Simulation summary

| formula | case | functional | remark | initial-state Zn 1s binding-energy shift (relative to its element's mean in the defect-free film) [eV] | initial-state Zn 1s binding-energy shift (relative to the same atom without the defect) [eV] |
|---|---|---|---|---|---|
| amorphous-phase InGaZnO<sub>4</sub> | Zn atom (bonded to 4 O; to 3 O without the defect; 2.62 Å from the defect) at interstitial H (charge +1; as a hydroxyl; nearest metals Zn at 2.3 Å, Zn at 2.6 Å, Zn at 2.6 Å, Zn at 2.7 Å and Ga at 2.8 Å) | DFT-r2SCAN | not checked against measurements; a learned potential made the glass; without the cell's charged background, about 0.2 eV higher per unit of positive charge; with the core hole its sign may differ | 1.06 | 0.24 |